First-principles data

r2SCAN+rVV10 gives P (Cmce, no. 64) (black-phosphorus-type structure, axes a < c < b, in tension along [001], other stresses relaxed) a shortest P–P bond length at peak stress among bonds present in the unstrained crystal of 2.19 Å and a max. P-P interatomic distance at max. stress (zero-strain neighbor list) of 2.35 Å.